At the r2SCAN-D4/SMD//B3LYP-D4 level, the aqueous cleavage of the Si-O bond of SiF3-OSi(OH)3 (a cluster model of SiO2) by HO2⁻ (keeping its O-O bond) (3 further explicit waters, etchant at 1 mol/L, associative path) (remark: this method missed its lab check) shows a Gibbs energy of the fourth transition state relative to the separated reactants (2 H transfers, 25 °C) of -32.0 kJ/mol, a Gibbs energy of the fourth intermediate relative to the separated reactants (adduct, 25 °C) of -31.6 kJ/mol, a Gibbs energy of the fifth intermediate relative to the separated reactants (adduct, 25 °C) of -36.6 kJ/mol, a Gibbs energy of the sixth transition state relative to the separated reactants (Si-O breaks, 25 °C) of -27.5 kJ/mol and a Gibbs energy of the product complex relative to the separated reactants (25 °C) of -60.3 kJ/mol. According to ωB97M-V/SMD//B3LYP-D4, the aqueous cleavage of the Si-N bond of Si(NH2)3-NHSi(OH)3 (a cluster model of silicon nitride) by H3PO4 (3 further explicit waters, etchant at 1 mol/L, associative path) (remark: this method missed its lab check) has a Gibbs energy of the fourth transition state relative to the separated reactants (Si-N breaks, 25 °C) of -31.9 kJ/mol and a Gibbs energy of the product complex relative to the separated reactants (25 °C) of -45.8 kJ/mol. At the r2SCAN-D4/SMD//B3LYP-D4 level, the aqueous cleavage of the Si-O bond of SiF3-OSiH3 (a cluster model of SiO2) by OH⁻ with N(CH3)4⁺ (3 further explicit waters, etchant at 1 mol/L, its parts already together, associative path) (remark: this method missed its lab check) shows a Gibbs energy of the fourth transition state relative to the separated reactants (Si-O breaks, 25 °C) of -20.2 kJ/mol and a Gibbs energy of the product complex relative to the separated reactants (25 °C) of -73.9 kJ/mol. According to r2SCAN-D4/SMD//B3LYP-D4, Si–Si oxidation by HO<sub>2</sub>⁻(aq) in silicon modeled as the Si(SiH<sub>3</sub>)F<sub>2</sub>-SiH<sub>3</sub> cluster (3 more waters included explicitly, 1 mol dm⁻³ etchant, oxidation proceeds stepwise) (remark: this method missed its lab check) has a Gibbs energy of the fourth transition state relative to the separated reactants (Si-O forms, Si-Si breaks, O-O breaks and H transfer, 25 °C) of -55.0 kJ/mol and a Gibbs energy of the product complex relative to the separated reactants (25 °C) of -580.8 kJ/mol. At the PBE0-D3(BJ)/SMD//B3LYP-D4 level, the aqueous cleavage of the Si-N bond of SiF3-NHSiH3 (a cluster model of silicon nitride) by H3PO4 with H3O⁺ (3 further explicit waters, etchant at 1 mol/L, its parts already together, associative path) (remark: this method missed its lab check) shows a Gibbs energy of the fourth transition state relative to the separated reactants (Si-N breaks and H transfer, 25 °C) of 21.3 kJ/mol and a Gibbs energy of the product complex relative to the separated reactants (25 °C) of -42.3 kJ/mol. At the ωB97M-V/SMD//B3LYP-D4 level, the aqueous cleavage of the Si-N bond of SiF3-NHSiH3 (a cluster model of silicon nitride) by HF with H3PO4 (3 further explicit waters, etchant at 1 mol/L, its parts already together, associative path) (remark: this method missed its lab check; no saddle was found, so a constrained structure stands in for it) shows a Gibbs energy of the fourth transition state relative to the separated reactants (Si-N breaks, 25 °C) of -9.5 kJ/mol. According to PBE0-D3(BJ)/SMD//B3LYP-D4, H<sub>3</sub>PO<sub>4</sub>-promoted Si–N hydrolysis of the silicon nitride model cluster Si(NHSiH<sub>3</sub>)<sub>2</sub>F-NHSiH<sub>3</sub> in water (3 added explicit waters, c(etchant) = 1 mol/L, along the associative path) (remark: this method missed its lab check) has a Gibbs energy of the fourth transition state relative to the separated reactants (Si-O forms, 25 °C) of 33.8 kJ/mol, a Gibbs energy of the fourth intermediate relative to the separated reactants (adduct, 25 °C) of 12.0 kJ/mol, a Gibbs energy of the fifth transition state relative to the separated reactants (H transfer, 25 °C) of 9.9 kJ/mol, a Gibbs energy of the fifth intermediate relative to the separated reactants (adduct, 25 °C) of 0.0 kJ/mol, a Gibbs energy of the sixth transition state relative to the separated reactants (Si-O breaks and H transfer, 25 °C) of 39.8 kJ/mol and a Gibbs energy of the sixth intermediate relative to the separated reactants (adduct, 25 °C) of 12.9 kJ/mol. According to DLPNO-CCSD(T)/CBS//B3LYP-D4 plus ωB97M-V/SMD solvation, the aqueous cleavage of the Si-N bond of Si(OH)3-NHSiH3 (a cluster model of silicon nitride) by HO2⁻ (keeping its O-O bond) (3 added explicit waters, c(etchant) = 1 mol/L, along the associative path) (remark: this method missed its lab check; in ωB97M-V/SMD it lies below a neighboring minimum, so is no barrier from that side) has a Gibbs energy of the fourth transition state relative to the separated reactants (Si-N breaks, 25 °C) of 19.8 kJ/mol. At the PBE0-D3(BJ)/SMD//B3LYP-D4 level, the aqueous cleavage of the Si-O bond of Si(OH)3-OGe(OH)3 (a cluster model of SiGe's oxide) by water (helped by H3PO4) (3 added explicit waters, c(etchant) = 1 mol/L, along the associative path) (remark: this method missed its lab check) shows a Gibbs energy of the fourth transition state relative to the separated reactants (Si-O breaks, 25 °C) of 75.5 kJ/mol and a Gibbs energy of the product complex relative to the separated reactants (25 °C) of 9.3 kJ/mol. According to r2SCAN-D4/SMD//B3LYP-D4, the aqueous cleavage of the Si-N bond of Si(NH2)2F-NHSiH3 (a cluster model of silicon nitride) by water (helped by acetic acid) (3 added explicit waters, c(etchant) = 1 mol/L, along the associative path) (remark: this method missed its lab check) has a Gibbs energy of the fourth transition state relative to the separated reactants (Si-N breaks, 25 °C) of -14.3 kJ/mol and a Gibbs energy of the product complex relative to the separated reactants (25 °C) of -93.4 kJ/mol. According to LC-ωPBE-D3(BJ)/SMD//B3LYP-D4, the wet-chemical oxidation of the Ge-Si bond in SiGe (Ge(SiH<sub>3</sub>)(OH)<sub>2</sub>-SiH<sub>3</sub> cluster) by F⁻-containing aqueous H<sub>2</sub>O<sub>2</sub> (3 additional explicit water molecules, 1 M preassociated etchant, stepwise oxidation) (remark: this method missed its lab check) has a Gibbs energy of the fourth transition state relative to the separated reactants (Ge-O forms, O-O breaks and 2 H transfers, 25 °C) of 108.5 kJ/mol and a Gibbs energy of the product complex relative to the separated reactants (25 °C) of -446.4 kJ/mol. According to PBE0-D3(BJ)/SMD//B3LYP-D4, H<sub>2</sub>SO<sub>4</sub>-promoted Si–N hydrolysis of the silicon nitride model cluster Si(NH<sub>2</sub>)<sub>3</sub>-NH<sub>2</sub> in water (explicit solvation by 3 extra waters, 1 molar etchant in preassociated form, associative channel) (remark: this method missed its lab check) has a Gibbs energy of the fourth transition state relative to the separated reactants (Si-N breaks, 25 °C) of -78.3 kJ/mol and a Gibbs energy of the product complex relative to the separated reactants (25 °C) of -179.6 kJ/mol. According to LC-ωPBE-D3(BJ)/SMD//B3LYP-D4, hydrolytic scission, facilitated by aqueous H<sub>3</sub>PO<sub>4</sub>, of the silicon–nitrogen bond in SiH<sub>2</sub>(NH<sub>2</sub>)-NHSiH<sub>3</sub> (a cluster representing hydrogen-rich nitride or polysilazane) (3 added explicit waters, c(etchant) = 1 mol/L, along the associative path) (remark: this method missed its lab check; in ωB97M-V/SMD it lies below a neighboring minimum, so is no barrier from that side) has a Gibbs energy of the fourth transition state relative to the separated reactants (H transfer, 25 °C) of -40.4 kJ/mol. According to ωB97M-V/SMD//B3LYP-D4, Ti–O bond cleavage in Ti(OH)<sub>2</sub>F-OTi(OH)<sub>3</sub> (a cluster model of TiO<sub>2</sub>) by H<sub>2</sub>O<sub>2</sub> in aqueous solution with the reagent's O–O bond left intact (microsolvated by 3 extra waters, 1 mol/L etchant, metal binds the entering ligand first) (remark: this method missed its lab check; includes the metal's uptake of water; the metal may hold too few waters; forms with a further bridge, which can be much lower, were left out) has a Gibbs energy of the fourth transition state relative to the separated reactants (H transfer, 25 °C) of -5.2 kJ/mol, a Gibbs energy of the fourth intermediate relative to the separated reactants (with the bond whole and a new group other than water on the metal, 25 °C) of -38.2 kJ/mol, a Gibbs energy of the fifth transition state relative to the separated reactants (Ti-O breaks, 25 °C) of -10.3 kJ/mol and a Gibbs energy of the product complex relative to the separated reactants (25 °C) of -14.6 kJ/mol. At the LC-ωPBE-D3(BJ)/SMD//B3LYP-D4 level, the aqueous cleavage of the Si-Si bond of SiH2(OH)-Si(SiH3)2GeH3 (a cluster model of SiGe) by HF2⁻ (3 further explicit waters, etchant at 1 mol/L, associative path) (remark: this method missed its lab check) shows a Gibbs energy of the fourth transition state relative to the separated reactants (H transfer, 25 °C) of 53.9 kJ/mol and a Gibbs energy of the product complex relative to the separated reactants (25 °C) of -74.7 kJ/mol. At the LC-ωPBE-D3(BJ)/SMD//B3LYP-D4 level, Ge–O bond cleavage in GeCl<sub>3</sub>-OGeH<sub>3</sub> (a cluster model of GeO<sub>2</sub>) by HF together with H<sub>3</sub>O⁺ in aqueous solution (explicit solvation by 3 extra waters, 1 molar etchant in preassociated form, associative channel) (remark: this method missed its lab check) shows a Gibbs energy of the fourth transition state relative to the separated reactants (Ge-O breaks and H transfer, 25 °C) of 51.8 kJ/mol and a Gibbs energy of the product complex relative to the separated reactants (25 °C) of 40.2 kJ/mol.